* beta-silicon nitride, native Si interstitial, charge -2, atom: N with 3 Si at 1.67 to 1.79 Å, 2.9 Å from the defect: r²SCAN ΔSCF (remark: such values missed their lab check) N 1s core-level shift relative to the same site in the perfect crystal -2.25 eV, N 1s core-level binding energy shift relative to the average over N sites in the perfect crystal -2.15 eV, N 1s initial-state CLS vs. the equivalent site in defect-free bulk -1.92 eV, final-state relaxation contribution to the N 1s BE shift from the perfect-lattice value at the same site -0.33 eV
* aminated m-HfO2(001) surface with bridging NH2 and bridging OH coverages of 3.8 and 3.8 nm⁻², respectively, Hf atom (in C6H18HfN3; bonded to 3 N, and to N and 2 O of the surface) of the adsorbed product of the step N-H* + Hf(NMe2)4 → N-Hf(NMe2)3* + HNMe2, adsorbed at an areal density of 0.95/nm²: HSE06 ΔSCF on r²SCAN+rVV10 geometries (remark: its lab check passed, but had no case like this; the surface is metastable, as it has a lower form; the product may have lower forms; less sure for a transition metal in a compound) Hf 4f7/2 BE shift from the substrate signal -0.92 eV
* amorphous SiO2 with 4.1 OH per nm², carrying the product of O-H* + Mo(PhEt)2 → O-Mo(PhEt)(PhEt·H)*, reaction Mo(PhEt)(PhEt·H)* + H2 → MoH(PhEt)(PhEt·H)* + H* (with that H on an atom that held the fragment), 1.45 nm² cell, gas at 10 Pa: transition-state theory on rev-vdW-DF2//r²SCAN+rVV10 (remark: not checked against measurements; a by-product's leaving isn't counted; a lower path may exist; a product has no bond to the surface, and might desorb; a structure isn't fully relaxed; one patch of a glass that a learned potential made; other bonds change too; the precursor's own reaction is doubtful; the product can fall back, so it assumes a further step that takes 1 s; the saddle covers only part of the step; the slab has a lower form) log10 of net reaction events per site per second at 150 °C, disregarding competing reactions -11.0, log10 of net reaction events per site per second at 250 °C, disregarding competing reactions -10.9, log10 of net reaction events per site per second at 350 °C, disregarding competing reactions -10.9, log10 of net reaction events per site per second at 450 °C, disregarding competing reactions -10.9
* vitreous TiO2, reaction Ti-O + H2 → Ti-H + H-O of one molecule with one Ti-O bond, after reaction at a single typical 1.92 Å bond, target Ti originally 6-fold coordinated by O, leaving O 3-fold by Ti at 97° and 155° to the bond: r²SCAN+rVV10 (remark: a learned potential made the glass; reducing the cations instead may be far more favourable; the attacked bond doesn't fully break) q_Bader(attacked Ti) 2.19 e, net atomic charge of the leaving O from Bader analysis -1.27 e, QTAIM charge of the molecule's attacking H atom -0.35 e, q_Bader(transferred H) 0.64 e
* amorphous Al2O3 with 7.2 OH per nm², reaction [C4H12NSi]* + Mo(cht)(CO)3 → [C4H12NSi]Mo(cht)(CO)2* + CO (Mo(cht)(CO)3 = tricarbonyl(cycloheptatriene)molybdenum) at a full inhibitor layer of bis(dimethylamino)dimethylsilane (bound by SiMe2(NMe2)2 + H* → SiC4H12N* + C2H7N; 1.8 per nm²), 1.11 nm² cell, gas at 10 Pa: transition-state theory on rev-vdW-DF2//r²SCAN+rVV10 (remark: not checked against measurements; a spectator ligand has slipped on or left its metal; an unconfirmed saddle; one patch of a glass that a learned potential made; the slab has a lower form; with estimated vibrations) Arrhenius activation energy of the reaction from the adsorbed state at 250 °C 1.87 eV, log10 of the rate constant from the adsorbed state in s⁻¹ at 250 °C -6.2, log10(k_rev/s⁻¹) at 250 °C 10.0, log10 of the reaction probability per surface collision at 250 °C -19.4
* wurtzite GaN with Yb on 8.33% of the cation sites, stress-free, one quasi-random Ga44Yb4N48 cell, lowest unconstrained path found for polarization reversal in 48 formula units: HSE06 on r²SCAN+rVV10 geometries (remark: 4f levels left out) calculated electronic band gap (at the transition state) 3.0 eV
* hexagonal La2O3 (P-3m1), Si on La's site next to interstitial H, in its lowest form at each charge: HSE (remark: not checked against measurements) charge-state -2 relaxation volume, Fermi level pinned to the valence band edge 9.1 Å3, relaxation volume ΔV_rel of the -2 charge state, Fermi energy at the conduction band edge 7.5 Å3, strain derivative of the defect formation energy, dE_f/dε, for biaxial tension in the (001) plane, q = -2, EF at the VBM -109 meV/%, strain sensitivity of the defect formation energy under [100] uniaxial tensile stress, signed minimum over orientations (q = -2, Fermi level at VBM) -38 meV/%, max. dE_f/dε over orientations (uniaxial stress ∥ [100], tensile ε > 0, q = -2, EF = E_VBM) -3 meV/%
* gas-phase ligand exchange RhCp(CO)2 + Al(CH3)3 → Rh(CH3)(CO)2 + Al(CH3)2Cp: PBE0-D3(BJ)//ωB97X-D3(BJ) (remark: not checked against measurements) ΔH_rxn at 298 K 147.1 kJ mol⁻¹
* an isolated pair of neutral O and W atoms, lowest electronic state found, spin-unrestricted: scalar-relativistic r²SCAN (remark: spin-contaminated, so the true ground state's may differ) Nα − Nβ at R = 1 Å 0.00, Nα − Nβ at R = 1.1 Å 0.00, Nα − Nβ at R = 1.2 Å 0.00, Nα − Nβ at R = 1.3 Å 0.00, Nα − Nβ at R = 1.4 Å 0.00, Nα − Nβ at R = 1.5 Å 0.00
* wurtzite aluminum nitride, H interstitial neighboring a N-site vacancy, lowest-energy configuration for each charge state: r²SCAN (remark: not checked against measurements) lowest principal value of the force dipole tensor at defect charge q = -2, Fermi level at the top of the valence band (positive when it dilates the crystal) -2.6 eV, middle of the three eigenvalues of the elastic dipole P, charge state q = -2, Fermi level pinned at the VBM, P > 0 for expansion 9.4 eV, maximum principal elastic dipole, charge -2, EF − E_VBM = 0 (positive for expansion) 12.0 eV
* non-crystalline In–Ga–Zn oxide with [In]:[Ga]:[Zn] = 2:1:2, O atom (neighbours Ga at 1.84 Å (which has 4 O), Zn at 1.98 Å (4 O), Zn at 2.05 Å (3 O), Zn at 2.08 Å (4 O); 2.99 Å from the defect) at an O vacancy holding two H (charge 0; as two H on metals; the missing O was bonded to 1 In, 1 Ga and 2 Zn; nearest metals Zn at 2.0 Å, Zn at 2.0 Å, Ga at 2.5 Å, In at 2.8 Å and Zn at 3.1 Å): r²SCAN (remark: not checked against measurements; a learned potential made the glass; includes a lasting rearrangement of the glass; with the core hole its sign may differ) initial-state O 1s core-level binding energy shift relative to the O average in the defect-free film 0.70 eV, initial-state O 1s core-level shift (CLS) from the same atom's binding energy in the pristine structure 0.47 eV
* an adlayer of chd on Ru(10-15), 1.69 nm² cell, chd: 1,3-cyclohexadiene: rev-vdW-DF2 WF at 0.6 per nm² 4.46 eV, mean Bader charge per adsorbate at 0.6 per nm² -0.25 e, WF at 1.2 per nm² 4.21 eV, mean Bader charge per adsorbate at 1.2 per nm² -0.29 e, WF at 1.8 per nm² 3.94 eV, mean Bader charge per adsorbate at 1.8 per nm² -0.33 e
* amorphous gallium zinc oxide with an atomic Ga:Zn ratio of 1:5, Zn atom (neighbours O at 1.89, 1.99 and 2.08 Å; H at 1.56 Å; nearest metal Zn at 2.80 Å; 1.56 Å from the defect) at an O vacancy holding one H (charge -1; as H on metal; the missing O was bonded to 4 Zn; nearest metals Zn at 1.7 Å, Zn at 2.1 Å, Zn at 2.2 Å, Zn at 2.7 Å and Ga at 3.1 Å): r²SCAN (remark: not checked against measurements; a learned potential made the glass; it may ionize in a larger cell; metals trap two of the electrons, and in HSE06 such forms are almost never as stable as charge +1; without the cell's charged background, about 0.2 eV higher per unit of positive charge; with the core hole its sign may differ) initial-state Zn 1s core-level binding energy shift relative to the Zn average in the defect-free film 0.19 eV, initial-state Zn 1s core-level shift (CLS) from the same atom's binding energy in the pristine structure 0.32 eV
* gaseous AgCl(py), py: pyridine: PBE0-D3(BJ) Ag-Cl bond length (central atom to ligand) 2.271 Å, Ag-N bond length (central atom to ligand) 2.133 Å, central Ag atomic charge from intrinsic atomic orbitals 0.52 e, net Bader charge on the Ag center 0.47 e
* H2O on GaN(10-10) with full OH coverage of the top Ga atoms and full H coverage of the top N atoms (one per atom), molecular adsorbate, areal density 1.01 nm⁻²: r²SCAN+rVV10 shortest H-bond length, O-H···O, measured from the adsorbate's H to the acceptor O 1.71 Å, largest Δd(O-H) on adsorption 0.029 Å
* tetragonal (P42/nmc) ZrO2 with Ce on 25% of the cation sites, stress-free, one quasi-random Zr24Ce8O64 cell: HSE (remark: the same calculation in r2SCAN+rVV10 missed its lab check) mean static k value at fixed strain 49.9, minimum principal value of the static relative permittivity tensor at fixed strain 22.9, intermediate principal clamped static permittivity ε^S 58.2, highest principal component of the static clamped-strain permittivity 68.5